Simulation summary

Within r²SCAN+rVV10, Bi3InSn2Se8 (C2/m) is found to have a magnetic moment of 0.00 μB per atom.

Within DFT (r2SCAN), FeIn8(PF6)7F6 (P1) (remark: the magnetic order is undecided) is found to have a magnetic moment of 0.08 μB per atom.

ScCu2Si2 (I4/mmm) was studied in DFT (r2SCAN), where its magnetic moment equals 0.00 μB per atom.

CuHg12Cd11O24 (C2/m) was studied in DFT (r2SCAN) (remark: the magnetic order is undecided), where its magnetic moment equals 0.02 μB per atom.

Sm2Mo2C3 (P21/c) was studied in DFT (r2SCAN) (remark: 4f moments left out), where its magnetic moment equals 0.00 μB per atom.

Hf3C2 (C2/m) was studied in r²SCAN+rVV10, where its magnetic moment equals 0.00 μB per atom.

Within DFT (r2SCAN), NdCo9Ga4 (I4/mcm) (remark: 4f moments left out; the magnetic order is undecided) is found to have a magnetic moment of 0.98 μB per atom.

Within DFT (r2SCAN), Sc2SiTe (R-3m) is found to have a magnetic moment of 0.00 μB per atom.